BaPbAl₄O₈ in Imm2, no. 44 by HSE06 => computed energy gap 5.65 eV
BaHf₂SnO₆ in R3m, no. 160 by HSE06 => computed energy gap 4.36 eV
KLiO in Cmce, no. 64 by HSE06 => computed energy gap 3.07 eV
Li₁₂BaGe₄ in Im3̄, no. 204 by r2SCAN => computed energy gap 0.00 eV
HfTiGa₂ in P4/mmm, no. 123 by PBE => computed energy gap 0.00 eV
Ra₂AuBi in Fm3̄m, no. 225 by HSE06 => computed energy gap 0.88 eV
Sr₃Bi₂Te₂S₄ in R3̄m, no. 166 by r2SCAN+rVV10 => computed energy gap 1.32 eV
Rb2InAlF6 in P-1 by HSE06 => computed energy gap 5.22 eV